Computed values

Formula & Space group & Case & Theory & Remark & C$_{Q}$(¹¹B) [MHz] & Voronoi spin population of the atom [electrons] \\
\hline
BN & F-43m & Si on B's site, charge 0, spin 1/2, about C3v symmetry, nucleus: B with 4 N at 1.54 to 1.57 Å, 2.61 Å from the atom with the most spin, mean of 6 alike & r²SCAN on HSE06 geometries & this charge is never the stable one; the cell is far too small for this state & 0.52 & 0.010 \\